DFT results

r2SCAN gives perfect 60° dislocation with an interstitial Mo at its core, in Si [Fd-3m] (Burgers vector 1/2⟨110⟩, line along ⟨110⟩, glide plane (111), core structure: glide set, with a 5/7 ring and its core atoms paired along the line, one defect per 15.4 Å of line) a d_NN(Mo), bulk, q = 0 of 2.44 Å, a Löwdin atomic charge on Mo in the bulk (q = 0) of 0.10 e and a defect-induced volume change upon relaxation in the bulk, charge 0 of 3.0 Å^3.
r2SCAN predicts that an Mo atom dissolved interstitially in amorphous Na2Si2O5 (charge 0, mean over cells' lowest sites) (remark: this method missed its lab check; a learned potential made the glass) has a nearest-neighbour distance from Mo of 1.88 Å.